Formula  Space group  System  Theory  Remark  Result
In5N2Sb3  Imm2, No. 44  +0.8% uniaxial strain along [010]  PET-OMAD-S (machine-learned potential)  -  volume 23 Å³/atom
AsCoFe  P-62m, No. 189  -  TM  -  ΔH_f -0.2 eV per atom
SnTi2S2Se4  P3m1  -  rev-vdW-DF2  -  volume 22 Å³/atom
Al3Ni2Ta  P4/mmm, No. 123  -  PET-OMat-S (machine-learned potential)  -  volume 14 Å³/atom
Ba2O8Si3  P21, No. 4  -0.75% biaxial strain in the (001) plane  HSE06  doubtful  directionally averaged hole effective mass (harmonic mean) 5.177 m_0
C9Fe3O9Te2  P-1, No. 2  at 0.5 GPa  rMS-RPBEl  doubtful  directionally averaged hole effective mass (harmonic mean) 3.857 m_0
AgAu4Sn  F-43m, No. 216  -  HSE06  -  calculated E_gap 0.0 eV
Cs2In3I2Br3  C2/m  -  HSE06  -  volume 46 Å³/atom
FeCo3Ni3  P63/m  -3.6% biaxial strain in the (0001) plane  EAM (force field)  -  volume 11 Å³/atom
Ba2CaRuSe6  I4/m, No. 87  -2.4% biaxial strain in the (001) plane  r²SCAN  -  largest single-site spin moment (m_max) 0.000 μ_B; elastic strain energy 16.01 meV per atom; avg. in-plane stress (+ = tension) -4.115 GPa
C4HN5  P21/c  +1.5% uniaxial strain along [100], other dimensions held  rVV10  -  average electron effective mass 2.70 m_0
InMnNb2  P4/mmm, No. 123  -0.5% biaxial strain in the (001) plane  r²SCAN  -  density of states within about 0.2 eV of the Fermi energy 0.671 states/eV per atom; Fermi velocity averaged over the Fermi surface 4.015 10⁵ m/s; elastic strain energy 1.012 meV per atom; avg. in-plane stress (+ = tension) -1.740 GPa
MnFe2Co4Pd2  P3m1  -  PBEsol  -  total magnetic moment per atom 1.3 μB/atom
MgZrIn  P4/nmm  -  r²SCAN  -  volume 23 Å³/atom
Ca3O6Ta  C2/m, No. 12  -  AM05  -  density of states within about 0.2 eV of the Fermi energy 0.945 states/eV per atom
Ag3CuSe2  R32, No. 155  -  LDA  -  ΔH_f 0.0 eV per atom
Hf3Se5Te3Ti  P3m1, No. 156  +0.8% uniaxial strain along [1-100]  r2SCAN+D3(BJ)  -  strain averaged over the two transverse directions -0.158 %
MgPb3Se2Te2  Cmmm  -  v2-sregTM  -  calculated minimum direct band gap 0.533 eV
Sn2GeSi5  Imm2  -  HSE06  -  calculated E_gap 0.5 eV
WNi2Si3  R3m  -  PBEsol  -  volume 14 Å³/atom
Al3Ga2InN6  P3m1, No. 156  -1.5% biaxial strain in the (0001) plane  PBEsol  -  calculated E_gap 1.1 eV
Ir4Mn5  I4/mmm, No. 139  at 6 GPa  vdW-DF-cx  not the ground state; doubtful: the run may have ended in a false, metastable or unconverged electronic or spin state  total magnetic moment per atom 0.2 μB/atom
RhSn5U  P4/mmm, No. 123  -  PBEsol+SOC  -  density of states within about 0.2 eV of the Fermi energy 1.175 states/eV per atom; largest single-site spin moment (m_max) 1.700 μ_B; maximum on-site orbital magnetic moment (absolute value) 2.155 μ_B
ReTa4Te10  Cm, No. 8  +1% biaxial strain in the (001) plane  HSE06  -  density of states within about 0.4 eV of the Fermi energy 0.350 states/eV per atom
Cl2O2U  R-3m, No. 166  -  HSE06+D3(BJ)  -  calculated E_gap 4.0 eV
Ga3IrZr2  R-3m, No. 166  -  HSE06  -  density of states within about 0.2 eV of the Fermi energy 0.380 states/eV per atom
Ba3Sc2HfO9  P-3m1  +0.5% biaxial strain in the (0001) plane  SevenNet-0 (machine-learned potential)  -  elastic strain energy 0.471 meV per atom; avg. in-plane stress (+ = tension) 1.008 GPa
CdMg4S3Te2  Imm2, No. 44  -  PBEsol  -  ΔH_f -1.0 eV per atom
Re2STa2Te7  P3m1, No. 156  -  rVV10  -  ΔH_f -0.1 eV per atom
Cd2Pb3S5  I4/mmm, No. 139  -0.75% biaxial strain in the (100) plane  PBEsol  -  volume 23 Å³/atom
BiLi2O6Ta  R3, No. 146  -  r²SCAN  -  ΔH_f -2.2 eV per atom
AgSbTe2  Cmmm, No. 65  -  LDA  -  density of states within about 0.2 eV of the Fermi energy 0.421 states/eV per atom